DFT results

monoclinic HfSi3O8 (#10), on the lattice of GeSi3O8; PBE; theoretical lowest direct bandgap: 1.717 eV
tetragonal LiCuF2 (#123); SevenNet-0 (machine-learned potential) (remark: doubtful: it relaxed to a cell whose proportions differ from the given one's by over 8%); bulk modulus K: 73 GPa